Simulation summary

* HfF₄ (1̄11), reaction Hf* + 4 F* + 2 SiCl4(g) → Hf vacancy + HfF2Cl2(g) + 2 SiFCl3(g) at a top Hf atom (originally bonded to 6 F), 1.78 nm² supercell: HSE06-D3(BJ)//r2SCAN+rVV10 (remark: r2SCAN+rVV10 missed its lab check on which materials etch) overall ΔE per removed atom 2.17 eV
* GaF₃ bulk phase [R-3c], etch reaction GaF3(s) + THF(g) → GaF3(THF)(g): RPBE//r2SCAN+rVV10 (remark: only r2SCAN+rVV10 has a lab check's verdict) overall ΔE per removed atom 0.26 eV
* (100)-oriented β-ZrF₄ surface, reaction Zr* + 4 F* + 2 NMe3(g) → Zr vacancy + ZrF4(NMe3)2(g) at a top Zr atom (originally bonded to 6 F), 1.54 nm² supercell: ωB97M-V//r2SCAN+rVV10 (remark: not checked against measurements) overall ΔE per removed atom 1.28 eV
* fluorinated m-HfO₂(1̄11) with 18.3 F/nm², reaction Hf* + 4 F* + CH3SH(g) → Hf vacancy + HfF3(SCH3)(g) + HF(g) at a top Hf atom (originally bonded to 6 F; already out on the surface, 6.3 Å from its lattice site), on a reconstructed surface, cell area 1.31 nm²: ωB97M-V//r2SCAN+rVV10 (remark: r2SCAN+rVV10 missed its lab check on which materials etch; the surface has many rebuilt forms, and lower ones may exist; the surface is metastable, as it has a lower form) overall ΔE per removed atom 3.54 eV
* CuCl₂ bulk phase [C2/m], etch reaction CuCl2(s) + 2 PF3(g) → CuCl2(PF3)2(g): rev-vdW-DF2//r2SCAN+rVV10 (remark: only r2SCAN+rVV10 has a lab check's verdict) overall ΔE per removed atom 0.70 eV